DFT results

* dissociative electron ionisation of an isolated SbFBr molecule into SbF⁺, atomic bromine and 2 outgoing electrons: ωB97M-V//ωB97X-D3(BJ) (remark: not checked against measurements) thermochemical threshold at 0 K 11.29 eV